Calculated properties

We ran r2SCAN on K₂PbUO₆ (space group Fm3̄m, cubic) and found that its first-neighbor distance r(U–O) is 2.07 Å, its first-neighbor distance r(Pb–O) is 2.17 Å and its first-neighbor distance r(K–O) is 3.00 Å.
When RbNa₂LaBr₆ (space group R3, rhombohedral) is calculated with r²SCAN+rVV10, the first-neighbor distance r(Na–Br) is 2.88 Å, the first-neighbor distance r(La–Br) is 2.95 Å and the first-neighbor distance r(Rb–Br) is 3.31 Å.
When zinc thioaluminate (ZnAl₂S₄) (space group I4̄, tetragonal) is calculated with r2SCAN, the first-neighbor distance r(Al–S) is 2.26 Å and the first-neighbor distance r(Zn–S) is 2.35 Å.
We ran r²SCAN+U on MgV₃O(PO₄)₃ (space group P2₁/m, monoclinic) and found that its first-neighbor distance r(P–O) is 1.51 Å, its first-neighbor distance r(V–O) is 1.86 Å and its first-neighbor distance r(Mg–O) is 2.12 Å.
When AgIn₂Te₃ (space group Imm2, orthorhombic) is calculated with r²SCAN+rVV10, the first-neighbor distance r(Ag–Te) is 2.80 Å and the first-neighbor distance r(In–Te) is 2.84 Å.
We ran r2SCAN on TiZn₂In (space group P4/mmm, tetragonal) and found that its first-neighbor distance r(Ti–Zn) is 2.85 Å and its first-neighbor distance r(Zn–In) is 2.85 Å.
We ran r2SCAN on TlSr₂AtO₆ (space group R3, rhombohedral) and found that its first-neighbor distance r(At–O) is 2.14 Å, its first-neighbor distance r(Tl–O) is 2.24 Å and its first-neighbor distance r(Sr–O) is 2.49 Å.
We ran r2SCAN on NiPd₄Pt₂ (space group Cmmm, orthorhombic) and found that its first-neighbor distance r(Ni–Pd) is 2.57 Å, its minimum Pt–Pt interatomic distance is 2.65 Å and its minimum Pd–Pd interatomic distance is 2.73 Å.